compound & symmetry & method & shear modulus (Hill average) [GPa] & Young's modulus (Hill average) [GPa] & elastic constant C11 [GPa] & elastic constant C12 [GPa] & elastic constant C13 [GPa] & elastic constant C33 [GPa] \\
\hline
tetragonal Zr3CuZn2 & P4mm, No. 99 & MACE-MPA-0 (machine-learned potential) & 35.95 & 94.96 & 123.0 & 60.50 & 78.08 & 116.5 \\
rhombohedral KMgN3O6 & R3, No. 146 & SevenNet-0 (machine-learned potential) & 9.67 & 25.32 & 31.27 & 14.58 & 18.16 & 36.10 \\
ZrWAg & P4/nmm & PET-OMAD-S (machine-learned potential) & 48.72 & 131.7 & 227.2 & 126.2 & 135.8 & 141.7 \\
tetragonal Na2CdSiSe4 & I-42m, No. 121 & MACE-MPA-0 (machine-learned potential) & 5.36 & 15.05 & 30.73 & 24.84 & 11.91 & 84.10 \\